DFT results

formula  symmetry  theory  ρ [g/cc]  E_hull (compound itself excluded from the hull) [meV atom⁻¹]  cohesive energy (E_coh) [eV atom⁻¹]  Fermi-level density of states [per eV per atom]
Ti2FeCoSi  P1  DFT (r2SCAN)  6.05  96  5.17  0.73